First-principles data

tetragonal Pd$_{2}$TiZn$_{3}$ (P4mm); r2SCAN; states at the Fermi level per eV per atom of its element (Ti 3d) 1.17; states at the Fermi level per eV per atom of its element (Pd 4d) 0.19; states at the Fermi level per eV per atom of its element (Zn 3d) 0.008
orthorhombic LaCmPo$_{6}$ (Amm2); r2SCAN+rVV10; states at the Fermi level per eV per atom of its element (La 5d) 0.045; states at the Fermi level per eV per atom of its element (La 4f) 0.035; states at the Fermi level per eV per atom of its element (Cm 6d) 0.047; states at the Fermi level per eV per atom of its element (Cm 5f) 0.047; states at the Fermi level per eV per atom of its element (Po 6p) 0.27
hexagonal As$_{7}$Ce$_{2}$Ni$_{12}$ (P$\bar{6}$); r2SCAN; states at the Fermi level per eV per atom of its element (Ce 5d) 0.39; states at the Fermi level per eV per atom of its element (Ce 4f) 1.60; states at the Fermi level per eV per atom of its element (Ni 3d) 0.53; states at the Fermi level per eV per atom of its element (As 4s) 0.020; states at the Fermi level per eV per atom of its element (As 4p) 0.25
ScTaCoRu (P4mm); r2SCAN; states at the Fermi level per eV per atom of its element (Sc 3d) 0.37; states at the Fermi level per eV per atom of its element (Ta 5d) 0.72; states at the Fermi level per eV per atom of its element (Co 3d) 0.26; states at the Fermi level per eV per atom of its element (Ru 4d) 0.24
rhombohedral PSc$_{2}$Sn (R$\bar{3}$m); r2SCAN; states at the Fermi level per eV per atom of its element (Sc 3d) 0.53; states at the Fermi level per eV per atom of its element (Sn 5s) 0.010; states at the Fermi level per eV per atom of its element (Sn 5p) 0.27; states at the Fermi level per eV per atom of its element (P 3p) 0.019
orthorhombic BaCuGeSi$_{2}$Sr (Fmmm); r2SCAN; states at the Fermi level per eV per atom of its element (Ba 5d) 0.16; states at the Fermi level per eV per atom of its element (Sr 4d) 0.17; states at the Fermi level per eV per atom of its element (Cu 3d) 0.042; states at the Fermi level per eV per atom of its element (Ge 4s) 0.005; states at the Fermi level per eV per atom of its element (Ge 4p) 0.13; states at the Fermi level per eV per atom of its element (Si 3p) 0.16
orthorhombic NiPt$_{4}$V$_{3}$ (Pmmm); r2SCAN; states at the Fermi level per eV per atom of its element (V 3d) 1.13; states at the Fermi level per eV per atom of its element (Ni 3d) 0.96; states at the Fermi level per eV per atom of its element (Pt 5d) 0.35
Ba2Ru2Si2C (C2/m); r2SCAN; states at the Fermi level per eV per atom of its element (Ba 5d) 0.29; states at the Fermi level per eV per atom of its element (Ru 4d) 0.41; states at the Fermi level per eV per atom of its element (Si 3p) 0.25; states at the Fermi level per eV per atom of its element (C 2p) 0.14
Sc2Ni3Ge (P63/mmc); r2SCAN; states at the Fermi level per eV per atom of its element (Sc 3d) 0.45; states at the Fermi level per eV per atom of its element (Ni 3d) 0.40; states at the Fermi level per eV per atom of its element (Ge 4s) 0.019; states at the Fermi level per eV per atom of its element (Ge 4p) 0.29
monoclinic N$_{5}$O$_{2}$Zr$_{5}$ (C2/m); r2SCAN; states at the Fermi level per eV per atom of its element (Zr 4d) 0.15; states at the Fermi level per eV per atom of its element (O 2p) 0.011; states at the Fermi level per eV per atom of its element (N 2p) 0.042
monoclinic PtSbSn$_{6}$ (C2/m); r2SCAN; states at the Fermi level per eV per atom of its element (Pt 5d) 0.17; states at the Fermi level per eV per atom of its element (Sn 5s) 0.056; states at the Fermi level per eV per atom of its element (Sn 5p) 0.38; states at the Fermi level per eV per atom of its element (Sb 5s) 0.063; states at the Fermi level per eV per atom of its element (Sb 5p) 0.12
Sr2MnInS5 (Cmc21, No. 36); r2SCAN; states at the Fermi level per eV per atom of its element (Sr 4d) 0.014; states at the Fermi level per eV per atom of its element (Mn 3d) 0.20; states at the Fermi level per eV per atom of its element (In 5s) 0.00; states at the Fermi level per eV per atom of its element (In 5p) 0.004; states at the Fermi level per eV per atom of its element (S 3p) 0.098
tetragonal CuPt$_{3}$Sc$_{2}$Si$_{4}$ (P$\bar{4}$m2); r2SCAN; states at the Fermi level per eV per atom of its element (Sc 3d) 0.79; states at the Fermi level per eV per atom of its element (Pt 5d) 0.23; states at the Fermi level per eV per atom of its element (Cu 3d) 0.16; states at the Fermi level per eV per atom of its element (Si 3p) 0.32
Sc4Cu2In5 (P2/m); r2SCAN; states at the Fermi level per eV per atom of its element (Sc 3d) 0.78; states at the Fermi level per eV per atom of its element (Cu 3d) 0.087; states at the Fermi level per eV per atom of its element (In 5s) 0.029; states at the Fermi level per eV per atom of its element (In 5p) 0.28
Ba2PdAu6Si (R-3m); r2SCAN; states at the Fermi level per eV per atom of its element (Ba 5d) 0.53; states at the Fermi level per eV per atom of its element (Pd 4d) 0.28; states at the Fermi level per eV per atom of its element (Au 5d) 0.070; states at the Fermi level per eV per atom of its element (Si 3p) 0.29
C24H24Cl6Sb (P-1); r2SCAN+rVV10; states at the Fermi level per eV per atom of its element (C 2p) 0.097; states at the Fermi level per eV per atom of its element (Sb 5s) 0.001; states at the Fermi level per eV per atom of its element (Sb 5p) 0.00; states at the Fermi level per eV per atom of its element (H 1s) 0.004; states at the Fermi level per eV per atom of its element (Cl 3p) 0.001